crystal	system	functional	remark	H binding energy, EF at the valence band top of GaN, reference interstitial H 5.1 Å into GaN, positive when bound [eV]
an N vacancy with added H near the interface of Al2O3 on GaN(0001)	0.9 Å into the GaN from interface 2, the N face, (000-1), of GaN against Al2O3	HSE06	one site in one model; a lower state of another sort isn't counted; the passivant doesn't stay bonded at the defect; an unsure charge correction; not checked against measurements	1.22